DFT results

HISS gives N on O's site in amorphous InGaZnO4 of low density (5.53 g/cm³) (at an O site originally bonded to Zn at 2.07 Å, In at 2.09 Å, In at 2.15 Å, Zn at 2.17 Å) (remark: a learned potential made the glass; not checked against measurements, and a related check on crystals missed; a single hole may be bound too weakly; one site in one model) a (+/0) thermodynamic transition level below the conduction band edge of 1.85 eV, a (0/−) thermodynamic transition level below the conduction band edge of 0.73 eV, a (+/0) thermodynamic transition level above the valence band edge of 1.45 eV and a (0/−) thermodynamic transition level above the valence band edge of 2.57 eV.